Q: What does PET-MAD-S 1.6 (machine-learned potential) give for NaCl-type CdSe (+1.8% shear strain between [110] and [001])?
A: The energy relative to the unstrained structure is 0.679 meV per atom and the τ is 0.513 GPa.

Q: What does PBEsol give for SiSn (space group Cm) (-1.5% biaxial strain in the (001) plane)?
A: The energy relative to the unstrained structure is 4.946 meV per atom and the average in-plane stress (tensile positive) is -1.840 GPa.

Q: What does PET-OMAD-S (machine-learned potential) give for In3AlGaP2As3 (space group Pm) (-2.4% uniaxial strain along [001])?
A: The energy relative to the unstrained structure is 4.524 meV per atom and the axial stress under uniaxial loading (tensile positive) is -2.409 GPa.

Q: What does r2SCAN give for IrBiS (space group P213) (-3.6% uniaxial strain along [001])?
A: The energy relative to the unstrained structure is 20.63 meV per atom and the axial stress under uniaxial loading (tensile positive) is -9.400 GPa.

Q: What does GFN1-xTB (tight binding) give for bcc Nb (+5.4% shear strain between [110] and [001])?
A: The energy relative to the unstrained structure is 6.198 meV per atom and the τ is 2.200 GPa.

Q: What does MACE-MPA-0+D3(BJ) (machine-learned potential) give for MgCd4S3Te2 (space group R3m) (+1.5% uniaxial strain along [0001])?
A: The energy relative to the unstrained structure is 1.101 meV per atom and the axial stress under uniaxial loading (tensile positive) is 0.831 GPa.

Q: What does r2SCAN give for Cs2AuBi (space group Cmcm) (+3% biaxial strain in the (001) plane, other dimensions held)?
A: The energy relative to the unstrained structure is 7.158 meV per atom and the average in-plane stress (tensile positive) is 0.822 GPa.

Q: What does PBEsol give for B5P2Bi2Sb (space group R3m) (-2.4% biaxial strain in the (11-20) plane)?
A: The energy relative to the unstrained structure is 15.97 meV per atom and the average in-plane stress (tensile positive) is -6.732 GPa.

Task: estimate the PBEsol result for SrMgAg2In2 (space group P-3m1) (-0.5% biaxial strain in the (0001) plane) (remark: doubtful).
Answer: energy relative to the unstrained structure 0.589 meV per atom

Q: What does N12 give for Ga5AlAs4Sb2 (space group P3m1) (+2.4% biaxial strain in the (0001) plane, other dimensions held)?
A: The energy relative to the unstrained structure is 11.77 meV per atom and the average in-plane stress (tensile positive) is 3.248 GPa.

Task: estimate the PET-OMat-S (machine-learned potential) result for Rb2AgBiBr6 (space group Fm-3m) (-2% uniaxial strain along [111]).
Answer: energy relative to the unstrained structure 0.784 meV per atom and axial stress under uniaxial loading (tensile positive) -0.340 GPa

Q: What does PET-OMat-S (machine-learned potential) give for TiO (space group P-62m) (-1.5% biaxial strain in the (0001) plane)?
A: The energy relative to the unstrained structure is 6.999 meV per atom and the average in-plane stress (tensile positive) is -7.084 GPa.